Calculated properties

Q: What does r2SCAN with independent particles and HSE06's gap, at 589 nm give for CoGa2O4 [Fd-3m] (gap: HSE06, wavelength: 589, thickness: 500)?
A: The n at 589 nm (for ħω < direct Eg) is 1.93 and the birefringence at 589 nm (if below the direct band gap) is 0.000.

Q: What does r2SCAN+rVV10 give for Y₄Cu₃Bi₈ intermetallic [P4̄m2, #115]?
A: The computed Eg is 0.00 eV.

Task: estimate the DFT (r2SCAN) result for Ti₂Sn intermetallic [P6₃/mmc, #194].
Answer: G-modulus 67 GPa and Young's modulus (Y) 169 GPa

Task: estimate the hybrid DFT (HSE06) result for AgHgSbSe₂ [P2₁/m, #11].
Answer: computed direct gap Eg^dir 0.74 eV

Task: estimate the G0W0@r2SCAN (with r2SCAN's spin-orbit coupling added) result for indium tin selenide (In₄SnSe₈) [I4̄, #82].
Answer: computed direct bandgap Eg,dir (G0W0 with SOC) 1.79 eV and computed Eg,dir − Eg (G0W0+SOC) 0.00 eV

Q: What does DFT (r2SCAN) give for a (231)-oriented surface of RuZn₄ intermetallic [I4/m, #87]?
A: The surface energy γ is 1.30 J/m².

Q: What does DFT (r2SCAN) give for strontium bismuth oxide (Sr₇Bi₃O₂) [I4/mmm, #139]?
A: The calculated density is 5.82 g/cm³, the signed distance to the hull of all other phases (positive above) is 59 meV/atom, the cohesion energy is 3.78 eV/atom and the electronic density of states at the Fermi level N(EF) is 0.34 per eV per atom.

Task: estimate the r2SCAN+rVV10 result for aluminum antimonide (AlSb).
Answer: formation energy E_f of the most favorable swap defect between two different elements 2.64 eV

Q: What does the study of a defect (r2SCAN+rVV10, against HSE06's band edges) give for O at an interstitial site in Cu₂CdGeTe₂Se₂ [C2, #5]?
A: The defect formation energy (DFE) with EF at the center of the band gap, under defect-favoring growth conditions is 1.77 eV and the interstitial formation energy at mid-gap (elemental reference) is -1.06 eV.

Q: What does r2SCAN+rVV10 give for a (001)-oriented surface of scandium oxide (Sc₅O₇) [C2/m, #12]?
A: The surface energy γ is 1.36 J/m².

Q: What does r2SCAN+rVV10 give for the ordered ZnSe₀.₈S₀.₂(011̄20) surface [R3m, #160]?
A: The χ (semilocal DFT) is 4.05 eV and the ionization potential (semilocal DFT) is 5.94 eV.

Q: What does DFT (r2SCAN) give for the (331) surface of Zn8Se7S [F-43m]?
A: The surface energy γ is 0.58 J/m².

Task: estimate the DFT (r2SCAN) result for the (101) surface of Rh2TaGa [I4/mmm].
Answer: WF 4.71 eV

Task: estimate the r2SCAN+rVV10 result for BaNi₂Zn₉ intermetallic [I4₁/amd, #141].
Answer: bulk modulus B0 87 GPa

Q: What does DFT (r2SCAN) give for a (010)-oriented surface of Y₃Pd intermetallic [Pnma, #62]?
A: The molecular CH₄ adsorption energy (DFT, r2SCAN) is -0.16 eV.

Q: What does HSE06, as a correction to r2SCAN give for the Ba₂SeO₅(100) surface [I4mm, #107] (remark: a learned potential puts a cut that couldn't be used 0.15 J/m² lower)?
A: The E_vac − EC (HSE06) is 2.75 eV and the ionisation energy (IE) of the most stable crystal face calculated with HSE06 is 6.74 eV.

Q: What does DFT (r2SCAN) give for Y₄Sb₂O [I4/mmm, #139]?
A: The bulk modulus B0 is 79 GPa.

Task: estimate the DFT (r2SCAN) result for a (111)-oriented surface of CuBe₂ intermetallic [Fd3̄m, #227].
Answer: energy of adsorption of OH (r²SCAN meta-GGA) -2.21 eV, energy of adsorption of OOH (r²SCAN meta-GGA) 2.94 eV and adsorption energy of OH relative to that of OOH at the r²SCAN level -5.149 eV

Q: What does DFT (r2SCAN) give for Y12Co5Bi [Immm]?
A: The average volume per atom is 25.1 Å³/atom.

Task: estimate the the Wannier-Mott model (on r2SCAN's masses and permittivity) result for CdSiAsP [I2₁2₁2₁, #24] (remark: by the Wannier-Mott model).
Answer: computed exciton binding energy included in the optical gap 0.02 eV

Task: estimate the DFT (r2SCAN) result for copper zirconium oxide (Cu₆ZrO₈) [Fm3̄m, #225].
Answer: average volume per atom 12.9 Å³/atom

Task: estimate the band alignment in G0W0 (on r2SCAN's bands) result for the Nb₃TeI₃Cl₄(0001) surface [P3m1, #156] (remark: from the mean of two unlike faces).
Answer: G0W0 ionization potential 6.11 eV and EA (G0W0, most stable surface) 4.60 eV

Task: estimate the HSE06+D3 result for ordered Mg₀.₂Hg₀.₈Te [I4̄, #82].
Answer: computed Eg 0.76 eV

Q: What does DFT (r2SCAN) give for a (111̄)-oriented surface of scandium zirconium nitride (ScZr₅N₄) [C2/m, #12]?
A: The surface energy γ is 1.98 J/m².

Task: estimate the DFT (r2SCAN) result for Tb₂Pt₂Pb intermetallic [P4/mbm, #127].
Answer: calculated density 13.50 g/cm³, signed distance to the hull of all other phases (positive above) -21 meV/atom and electronic density of states at the Fermi level N(EF) 0.45 per eV per atom

Q: What does r2SCAN+rVV10 give for Ba₂SbI [R3̄m, #166]?
A: The heat of formation is -1.67 eV/atom.

Q: What does DFT-PBEsol give for Hf₃BN₂ [Cmcm, #63]?
A: The average volume per atom is 11.8 Å³/atom.

Task: estimate the DFT (r2SCAN) result for MgInGaO4 [R3m].
Answer: average volume per atom 11.6 Å³/atom

Q: What does DFT (r2SCAN) give for Sc₂Cu₅Ga₃ intermetallic [R3̄m, #166]?
A: The calculated density is 6.96 g/cm³, the signed distance to the hull of all other phases (positive above) is 36 meV/atom, the cohesion energy is 3.95 eV/atom and the electronic density of states at the Fermi level N(EF) is 0.44 per eV per atom.

Task: estimate the r2SCAN+rVV10 result for the ordered Hf₀.₅Ti₀.₅N(210) surface [P4/mmm, #123].
Answer: surface energy γ 2.37 J/m²

Q: What does r2SCAN+rVV10 give for bismuth indium sulfide (Bi₃In₄S₁₀) [P1̄, #2]?
A: The G-modulus is 26 GPa and the Young's modulus (Y) is 68 GPa.

Task: estimate the r2SCAN+rVV10 result for ZnInAsTe [R3m, #160].
Answer: bulk modulus B0 56 GPa